DFT results

A substitutional Bi impurity paired with a substitutional Au impurity in silicon (spin magnetic moments of 0 and 1 μB in charge states 0 and -1, respectively) was studied in HSE06 (remark: the spin is unsure; such values missed their lab check), where its emission width at 0 K (electron capture at charge 0) equals 0.09 eV and its emission width at 0 K (hole capture at charge -1) equals 0.09 eV.

An Ir substitutional on Al in aluminum nitride (spin magnetic moments of 0 and 1 μB in charge states +2 and +1, respectively) was studied in DD-r2SCAN (remark: such values missed their lab check), where its emission width at 0 K (electron capture at charge +2) equals 0.55 eV and its emission width at 0 K (hole capture at charge +1) equals 0.53 eV.

F in an interstitial position paired with a F substitutional on C in 4H-silicon carbide in P6_3mc (at the k site of C, total magnetic moment 0 μ_B for q = +2 and 1 μ_B for q = +1) was studied in HSE06 (remark: such values missed their lab check), where its emission width at 0 K (electron capture at charge +2) equals 0.28 eV and its emission width at 0 K (hole capture at charge +1) equals 0.29 eV.

Within DD-r2SCAN, a Ta substitutional on Cd in cadmium telluride (spin magnetic moments of 0 and 1 μB in charge states +3 and +2, respectively) (remark: such values missed their lab check) is found to have an emission width at 0 K (electron capture at charge +3) of 0.15 eV.